Simulation summary

crystal	symmetry	system	functional	remark	core-site defect level (0/-2) above bulk E_v [eV]
AlSb	F-43m	Sb on Al's site at the Sb core of the 30° Shockley partial, Burgers vector 1/6⟨112⟩, line along ⟨110⟩, glide plane (111), core structure: glide set, with its core atoms paired along the line, one defect per 17.5 Å of line	r2SCAN meta-GGA	not checked against measurements; includes the potential of a charged line, which depends on the cell	0.67